- MnP-type PtGe in Pnma, (210) surface: RPBE adsorption energy of H by RPBE -0.17 eV
- (111) beta-zirconium monosilicide surface in Cmcm, #63: RPBE adsorption energy of H by RPBE -0.20 eV